{"formula": "Co at the symmetric [1-100] tilt grain boundary with (11-23) boundary plane in hcp Ru", "case": "lowest-energy site, one solute atom per 0.83 nm²", "xc": "DFT-r2SCAN", "minimum Co-Ru distance from the solute [Å]": 2.42, "Q_Bader(Co solute) [e]": 0.21, "atomic magnetic moment of the Co solute, Hirshfeld partitioning [μB]": 1.76, "Voronoi volume V_V of solute Co [Å^3]": 13.8}